Simulation summary

| formula | space group | case | method | remark | result |
|---|---|---|---|---|---|
| 3C-silicon carbide | - | Ag_Si defect, 3C polytype, charge +1, spin 1, about C3v symmetry, nucleus: Si with 4 C at 1.87 to 1.89 Å, 3.76 Å from the atom with the most spin, mean of 3 alike | DD-PBE0 on HSE06 geometries | the isotropic part lacks core polarization | ²⁹Si a_iso -2.85 MHz; axial component b of the ²⁹Si hyperfine tensor (A∥ = a + 2b) -0.31 MHz |
| amorphous Ga2O3 | - | O atom (bonded to 3 Ga; 2.26 Å from the defect) at interstitial H (charge +1; as a hydroxyl; nearest metals Ga at 2.4 Å, Ga at 2.4 Å, Ga at 2.5 Å, Ga at 2.5 Å and Ga at 2.6 Å) | HSE06 on r²SCAN geometries | such values missed their lab check; a learned potential made the glass | oxygen-17 quadrupolar coupling C_Q 5.33 MHz |
| wurtzite AlN | P63mc | interstitial N, net spin 1 μB at charge 0 and 0 μB at charge -1 | DD-r²SCAN | such values missed their lab check | vertical optical emission energy, conduction band to defect, charge 0 before capture 2.08 eV; vertical absorption energy for exciting an electron from the defect at charge -1 to the conduction band 4.78 eV; Eem^vert (h⁺ capture, initial q = -1) 1.86 eV; vertical excitation energy from the VBM to the defect level, initial charge state 0 4.57 eV |
| Cu adatom at a close-packed Pt(100) step | - | - | transition-state theory on r²SCAN+rVV10 | this method missed its lab check on barriers; the program warned about an electronic state; the prefactor is assumed, and may be tenfold off | kex,down per path (T = 25 °C) 2e-07 s⁻¹; kex,down per path (T = 100 °C) 0.0015 s⁻¹; kex,down per path (T = 250 °C) 40 s⁻¹; kex,down per path (T = 400 °C) 11000 s⁻¹ |
| titanium monosilicide (TiSi) | Pnma, No. 62 | Br_i defect, preferred site, Br chemical potential from Br2(g) | PBEsol on rescaled r²SCAN geometries | not checked against measurements; the lowest interstitial has a host atom off its site, which may take a high barrier to reach; in the undisturbed crystal it would dissolve less, bind to vacancies more strongly and perhaps move faster; the small cell strains the interstitial, raising its energy | solution energy without ZPE correction 5.97 eV; solution energy with zero-point vibrational energy (ZPVE) evaluated at the r2SCAN level 6.00 eV |
| amorphous SiO2 with 4.1 OH per nm² | - | reaction O-H* + O-Y(OH)2* → (O)2Y(OH)* + H2O (condensation; following O-H* + YCp3 → O-Y(C5H5)2* + CpH and then O-Y(C5H5)2* + H2O → O-Y(C5H5)(OH)* + CpH and then O-Y(C5H5)(OH)* + H2O → O-Y(OH)2* + CpH; the grafted Y is bonded to two O and one OH of the surface), 1.45 nm² cell | transition-state theory on rev-vdW-DF2//r²SCAN+rVV10 | not checked against measurements; a surface group had already gained or lost an atom, unlike in the equation; may be largely strain; one patch of a glass that a learned potential made; the products lie above the transition state; the starting fragment isn't quite the equation's; this method's largest rise lies between other states | log₁₀(k/s⁻¹) from the initial state at 100 °C 11.1; log₁₀(k/s⁻¹) from the initial state at 200 °C 11.3; log₁₀(k/s⁻¹) from the initial state at 300 °C 11.4; log₁₀(k/s⁻¹) from the initial state at 400 °C 11.5 |
| AuAl2 | Fm-3m | Ti on Al's site, rich limits set by the pure elements or spontaneous vacancies, ignoring other compounds | DFT (r2SCAN) | not checked against measurements | Ti impurity formation energy in the Au-rich limit, referenced to bulk Ti -0.24 eV; Ti impurity formation energy in the Al-rich limit, referenced to bulk Ti 0.49 eV |
| amorphous In-Zn-O with In:Zn = 1:1 | - | In atom (bonded to 6 O; 3.76 Å from the defect) at an O vacancy (charge +2; the missing O was bonded to 2 In and 2 Zn; nearest metals Zn at 2.4 Å, In at 2.5 Å, Zn at 2.7 Å, In at 2.8 Å and Zn at 2.9 Å) | LAK on r²SCAN geometries | such values missed their lab check, which had only other elements; a learned potential made the glass; the sign means little, as η is near 1 | C_Q(¹¹⁵In) -180 MHz |
| Si(001)-2×1, otherwise clean | - | reaction CH3* → CH2* + H* (decomposition of an adsorbed fragment; the group's H moves to a surface Si atom that is bonded to its site, and its C atom bonds to a surface Si atom that is bonded to its site) at neighbouring atoms of two dimers in one row (Si-CH3 and Si-H), in-plane supercell area of 2.36 nm² | transition-state theory on r²SCAN+rVV10 | this method missed its lab check on barriers; a state with two lone dangling bonds may have a lower, spin-polarized form | log10 of the barrier-crossing rate constant (k in s⁻¹) at 400 °C -1.0; log10 of the barrier-crossing rate constant (k in s⁻¹) at 600 °C 2.2; log10 of the barrier-crossing rate constant (k in s⁻¹) at 800 °C 4.1; log10 of the barrier-crossing rate constant (k in s⁻¹) at 1000 °C 5.5 |
| amorphous 2:3:1 indium-gallium-zinc oxide | - | O atom (bonded to 2 Ga and 1 Zn; 3.09 Å from the defect) at an O vacancy (charge +2; the missing O was bonded to 3 In; nearest metals In at 2.2 Å, In at 2.4 Å, In at 2.7 Å, Ga at 2.8 Å and Zn at 3.3 Å) | DFT (r2SCAN) | such values missed their lab check; a learned potential made the glass | oxygen-17 quadrupolar coupling C_Q 6.09 MHz; asymmetry parameter η of the electric field gradient tensor 0.13 |
| V_O near the amorphous-Al2O3/ZnO(11-20) interface | - | a-Al2O3 side, 5.3 Å from interface 1, site with 3 Al nearest neighbors | hybrid DFT (HSE06) | one site in one model; shallow levels aren't counted; includes a wider rearrangement of the stack; a lower structure may be missing | lowest-energy charge state over the entire ZnO bandgap 2 e |
| reconstructed, unterminated β-Si3N4(0001) slab | - | one impact of a neutral 50 eV Ar atom, incidence along the surface normal, impact parameter 0.67 Å with respect to N at 0.5 Å depth and 1.64 Å with respect to Si at 0.9 Å depth, surface temperature 0 K, depth counted downward from the top host atom | r²SCAN molecular dynamics | one trajectory, not a mean | potential energy gain after 31.3 fs 18.22 eV; potential energy gain after 58.4 fs 31.16 eV; potential energy gain after 127.4 fs 22.27 eV; potential energy gain after 168.5 fs 20.41 eV; potential energy gain after 207.4 fs 17.79 eV; potential energy gain after 248 fs 15.76 eV |